First-principles data

DFT-PBEsol gives rocksalt TiN a formation energy of -1.96 eV atom⁻¹. When it is measured, the formation enthalpy is -336.6 kJ/mol (face-centred cubic, 298 K).
DFT-r2SCAN gives Pb8 S3 Se5 (Pmm2) a volume of 28.4 Å³ per atom.